Simulation summary

formula & case & theory & Sn-O distance (bond to the leaving group) [Å] & magnitude of the imaginary frequency [cm-1] & Sn-O distance (forming bond) [Å] & angle between the forming bond and the bond to the leaving group [degrees] \\
\hline
the first transition state in the aqueous cleavage of the Sn-O bond of Sn(OH)3-OIn(OH)2(H2O) (a cluster model of an oxide of In, Ga, Zn or Sn, such as IGZO or ITO) by H3PO4 & 3 further explicit waters, etchant at 1 mol/L, a path on which the metal first binds the new group; at this point: Sn-O forms & B3LYP-D4/C-PCM & 2.094 & 65 & 2.989 & 71 \\